DFT results

Al₆P₅As [No. 115] (at 1 gigapascals) was studied in PBE0@PBE, where its theoretical Eg^dir equals 2.822 eV.

Within PBE0@PBE, sinoite (disilicon dinitride oxide) is found to have a theoretical Eg^dir of 7.258 eV.